Computed values

pristine tungsten (110) substrate, surface W atom (bonded to 10 W, and to 2 N of the adsorbate; level with the adsorbate-free surface's top heavy atom; one of 2 alike) beside reacted N2O (split into N2 (on W) and O (on W)), surface coverage 0.88 nm⁻²; r2SCAN on r2SCAN+rVV10 geometries (remark: other products may be lower); ground-state partial charge on W from Bader analysis: 0.36 e; W Bader charge (core-hole state, incl. hole charge): -0.19 e